polar orthorhombic (Pca21) Hf0.5Zr0.5O2 with Ce on 6.25% of the cation sites, (001) film at +1% biaxial strain, one quasi-random Hf15Zr15Ce2O64 cell, uniform polarization reversal through the tetragonal structure by r2SCAN+rVV10 (remark: not checked against measurements; the tetragonal structure is no minimum here, so the path may pass by others) → switching barrier 54.4 meV per formula unit, energy of the reversed state relative to the start, with the dopants left in place 3.0 meV per formula unit, spontaneous polarization (half the charge switched along c) 47.9 μC/cm²
scandium-doped wurtzite GaN (8.33% of cation sites), ε = +2% (biaxial), (0001) film, Ga44Sc4N48 SQS supercell, collective wurtzite-to-wurtzite inversion via the layered-hexagonal geometry by HSE06 on r2SCAN+rVV10 geometries (remark: not checked against measurements) → switching barrier 421.5 meV per formula unit